Simulation summary

Calculations on a (001) film of Ni4Au2Si7 (about 8 Å thick, with Pt for the outermost Ni) with hybrid DFT (HSE06) yield an electron work function of 5.1 eV. Calculations on manganese-site zinc (ZnMn) in Mn2Pd9Y in P4/mmm, tetragonal (1 in 4) with r2SCAN+rVV10 (remark: not the ground state) yield a DOS within ~0.4 eV of E_F of 0.732 states/eV per atom, a DOS spin polarization near E_F of -8.53 %, a total magnetization of the cell of 14.18 μ_B and a largest atomic spin magnetic moment of 4.287 μ_B. With HSEsol, we obtain for vanadium-site iron (Fe(V)) in N6Nb4TaV in R3, rhombohedral (1 in 4) a total magnetization of the cell of 2.641 μ_B and a largest atomic spin magnetic moment of 3.379 μ_B. Calculations on arsenic-site tellurium (TeAs) (site 1 of 2) in AsGa3P2 in Pm, monoclinic (25% Te) with N12 yield a theoretical largest gap near E_F of 1.182 eV and a theoretical energy separation between the highest filled and lowest empty states of 0.000 eV. With r2SCAN-L, we obtain for Pb2TeSe in Pmma a cell volume per atom of 33 Å³ per atom. Calculations on Pb substituting for Ta in double perovskite Sr2AlTaO6 in Fm-3m (1 in 4) with hybrid DFT (HSE06) (remark: doubtful: the run may have ended in a false, metastable or unconverged electronic or spin state) yield a theoretical energy separation between the highest filled and lowest empty states of 0.000 eV and a largest atomic spin magnetic moment of 0.070 μ_B. With EV93, we obtain for a neutral tin vacancy defect (VSn) in PtSnTi6 in Pm-3, cubic (32-atom cell) a DOS within ~0.4 eV of E_F of 1.286 states/eV per atom. With hybrid DFT (HSE06), we obtain for F8MgY2 (010) in C2/m, monoclinic (10.5 Å film) a specific surface energy of 0.6 J/m^2. Calculations on MoTaV in Imma, orthorhombic with PET-OMAD-S (machine-learned potential) yield a B_0 of 209 GPa. Calculations on NiPd5 (10-10) in R32, rhombohedral (4.0 Å film) with GAM yield a magnetization M of 0.5 Bohr magnetons per atom. Calculations on the (10-10) surface of Ta3W4Mo2 in P-3m1 (7.8 Å film) with r2SCAN+SOC yield a theoretical bandgap of 0.0 eV. With DFT (PBEsol), we obtain for aluminum-site thallium (TlAl) in AlB4Mg in P6/mmm, hexagonal (1 in 4) a DOS within ~0.4 eV of E_F of 0.144 states/eV per atom. Calculations on Co2Ge3 (010) in C2/c, monoclinic (9.9 Å film) with DFT (r2SCAN) yield a specific surface energy of 1.1 J/m^2. Calculations on BaP2Zr in C2/m, monoclinic with PET-OMat-S (machine-learned potential) yield a shear modulus (VRH average) of 43.61 GPa, a Hill Young's modulus E_H of 108.9 GPa, a Voigt-Reuss-Hill Poisson ratio ν_VRH of 0.248, a speed of sound (longitudinal, polycrystalline) of 5.205 km s⁻¹, a S-wave velocity of the polycrystalline material of 3.013 km s⁻¹ and an elastic-constant Debye temperature T_D of 340.1 K. With HSE12s, we obtain for tungsten-site molybdenum (MoW) in Rh9Sc2W in P4/mmm, tetragonal (1 in 4) a DOS within ~0.4 eV of E_F of 0.557 states/eV per atom. Calculations on Sc substituting for Ir in B2 IrAl in Pm-3m (1 in 16) with hybrid DFT (HSE06) yield a DOS within ~0.4 eV of E_F of 0.288 states/eV per atom. With DFT (PBEsol), we obtain for a neutral sulfur vacancy defect (VS) (site 2 of 3) in a sheet of ReS4Zr (36-atom cell) (remark: doubtful) an electron work function of 5.6 eV. Calculations on Al substituting for Ti in delta′-Ti2N in I41/amd (1 in 20) with hybrid DFT (HSE06) yield a DOS within ~0.4 eV of E_F of 0.304 states/eV per atom. Calculations on CaFeGe2Mn in I-4m2, tetragonal with DFT (r2SCAN) yield a DOS within ~0.4 eV of E_F of 0.635 states/eV per atom, a DOS spin polarization near E_F of -20.55 % and a largest atomic spin magnetic moment of 3.523 μ_B. Calculations on BiCs2I6In in Fm-3m, cubic with DFT (r2SCAN) yield a cell volume per atom of 50 Å³ per atom. Calculations on aluminum-site ruthenium (RuAl) in calcium titanate-type Al2MgO4 (1 in 12) with r2SCAN+D3(BJ) yield a total magnetization of the cell of 1 μ_B and a largest atomic spin magnetic moment of 0.674 μ_B. Calculations on the (010) surface of Ag2SiTe3 in Cc (19.9 Å film) with MS0 (remark: doubtful: it includes the strain energy of another functional's geometry) yield a specific surface energy of 0.3 J/m^2. Calculations on a nanosheet of Hf2S2Se4Zr in C2/m, monoclinic (2 layers) with HSE06+D3 yield a theoretical minimum direct energy gap of 1.476 eV and a directionally averaged hole effective mass (harmonic mean) of 0.211 m_e. Calculations on CaHgI2 in R-3m with DFT (PBEsol) (remark: doubtful: it relaxed to a cell whose proportions differ from the given one's by over 8%) yield a B_0 of 8 GPa. Calculations on Hf6P2Pt (10-10) in P-62m, hexagonal (12.7 Å film) with WC yield a DOS within ~0.2 eV of E_F of 0.898 states/eV per atom. With rev-vdW-DF2, we obtain for a nanosheet of HfSeTe in P-3m1, trigonal (5 layers) (remark: doubtful) an electron work function of 4.9 eV. Calculations on Mg substituting for In (6-fold site) in In3S4 in I41/amd (1 in 12) with N12 yield a DOS within ~0.4 eV of E_F of 0.294 states/eV per atom. Calculations on a neutral osmium vacancy defect (VOs) in H6OsSr2 in Fm-3m, cubic (72-atom cell) with DFT (r2SCAN) yield a mean outward displacement of first-shell atoms from the defect site of 0.333 Å and a maximum host-atom displacement of 0.333 Å. With MACE-MPA-0 (machine-learned potential), we obtain for a neutral Rh vacancy (next to 12 Rh) in Rh7In in Fm-3m (32-atom cell, In-rich) an E_form of 2.4 eV. Calculations on Ga2N4SnZn in Pmm2, orthorhombic with DFT (r2SCAN) (remark: doubtful: the gap is so narrow that the bands may be inverted) yield a directionally averaged hole effective mass (harmonic mean) of 0.819 m_e. Calculations on neutral selenium on the sulfur site (SeS) (site 2 of 2) in ordered Hf0.75Zr0.25S0.5Se1.5 in P3m1, trigonal (36-atom cell, from the pure elements) with rVV10 yield an E_form of 0.6 eV. Calculations on scandium-site lutetium (LuSc) (site 1 of 3) in Au4RuSc5 in P4/mmm, tetragonal (5% Lu) with DFT (r2SCAN) (remark: doubtful: the k-mesh, or the interpolation on it, may be too coarse) yield a DOS within ~0.4 eV of E_F of 0.622 states/eV per atom.